Simulation summary

Q: What does DFT-PBEsol give for monoclinic LuScS2O6ClF in Pm, #6 (remark: doubtful: the cell and its end members may not have kept one structure)?
A: The ΔH_mix relative to Sc2S2O6ClF (Pm) and Lu2S2O6ClF (Pm) is -0.065 meV/atom.